Compound, Symmetry, System, Functional, Remark, Result
α-cristobalite SiO2(101) with a single-silanol density of 4.9 nm⁻², -, "band of the Si-O stretch of OH bonded to Si (mixed with the motion of the slab's own bonds; the lower in wavenumber of 2 such; one mode per cell) at the reacting site after the step O-SiMe3* + HfCl4 → O-HfCl3* + SiMe3Cl (earlier: SiMe3(NMe2) binds at O-H and loses NMe2 as HNMe2), 1.6 nm² cell", r2SCAN+rVV10, such values missed their lab check in r2SCAN+rVV10; the product may have lower forms, harmonic wavenumber 931 cm-1; harmonic wavenumber with D in place of H 908 cm-1
β-Si3N4(0001) surface terminated with 6.0 NH2 and 6.0 NH per nm², -, "band of the antisymmetric N-H stretch of NH2 bonded to Mo (mixed with the antisymmetric N-H stretch of weakly hydrogen-bonded NH2 bonded to Si; one mode per cell) at the reacting site after the step N-MoF5* + NH3 → N-MoF4(NH2)* + HF (earlier: MoF6 binds at N-H and loses F as HF; one surface proton had also moved), 1.5 nm² cell", r2SCAN+rVV10, such values missed their lab check in r2SCAN+rVV10; the product may have lower forms, harmonic wavenumber 3615 cm-1; harmonic wavenumber with D in place of H 2669 cm-1
a-InGaZnO4 with 6.9 surface OH sites per nm², -, "band of the O-H stretch of hydrogen-bonded OH bonded to Ga and In (one mode per cell) at the reacting site after the step O-H* + HfCl4 → O-HfCl3* + HCl, 1.2 nm² cell", rev-vdW-DF2, "such values missed their lab check in r2SCAN+rVV10; one small patch, and a learned potential made the glass; the product may have lower forms", harmonic wavenumber 3084 cm-1
"NH2/H-terminated Si(100)-(2×1) (one of each per dimer, all NH2 on the same side of the dimer row)", -, "band of the wag of NH2 bonded to Si (the lower in wavenumber of 2 such; one mode per cell) at the reacting site after the step N-H* + MoO2Cl2 → N-MoO2Cl* + HCl, 1.2 nm² cell", rev-vdW-DF2, the product may have lower forms, harmonic wavenumber 470 cm-1
orthorhombic hafnium oxide (HfO2), "Pca2_1, orthorhombic", "defect pair of a fluorine dopant on an oxygen site and a silicon dopant on a hafnium site, charge +1, at a 3-fold site of O, C1 symmetry, local vibrational mode: the highest of 3", HSE06 at r2SCAN's lattice, "its lab check passed, but had no case like this", harmonic wavenumber 987 cm-1
bare Mo(110), -, "band of the symmetric Mo-F stretch of F bonded to three Mo (one mode per cell) at the reacting site before the step F* + SiF3* → SiF4 (earlier: SiF4 dissociates at its bond to F), 1.1 nm² cell", r2SCAN+rVV10, such values missed their lab check in r2SCAN+rVV10, harmonic wavenumber 410 cm-1
"Ru(0001), with a quarter layer of O in hcp hollows (2×2)", -, "band of the Ru-O stretch of O bonded to Ru and W (one mode per cell) at the reacting site after the step WF6 → WF5* + F*, 1.0 nm² cell", DFT-PBEsol, such values missed their lab check in r2SCAN+rVV10; the product may have lower forms, harmonic wavenumber 393 cm-1
wurtzite GaN, P63mc, "Be on Ga's site next to interstitial F, charge -1, Cs symmetry, local vibrational mode: the 5th highest of 7, in a phonon gap", DFT (r2SCAN), "its lab check passed, but had no case like this", harmonic wavenumber 508 cm-1